Al on Zr's site next to C on O's site in monoclinic ZrO2 in P21/c (charge +2, spin 1/2, on the O site with 3 Zr at a mean 2.09 Å, about C1 symmetry, nucleus: Zr with 7 O at 2.03 to 2.36 Å, 3.41 Å from the atom with the most spin) was studied in PBEsol on HSE06 geometries, where its ⁹¹Zr quadrupole coupling constant CQ equals -37.2 MHz and its net spin within the atom's Voronoi cell equals 0.014 electrons.
Within PBEsol on HSE06 geometries, a hydrogen–lanthanum defect pair (H_i–La_Hf) in hafnium zirconate (HfZrO4) in Pc (polar orthorhombic phase, Hf and Zr in alternate (001) planes, charge +1, spin 1/2, about C1 symmetry, nucleus: Zr with 7 O at 2.01 to 2.35 Å, 2.11 Å from the atom with the most spin) (remark: a lower, rearranged state exists) is found to have a ⁹¹Zr quadrupole coupling constant CQ of -15.3 MHz and a net spin within the atom's Voronoi cell of -0.007 electrons.